First-principles data

Crystal & Space group & Theory & Electron effective mass [m_e] \\
\hline
copper aluminum tin sulfide (CuAlSnS$_4$) & Imma, No. 74 & r²SCAN & 0.74 \\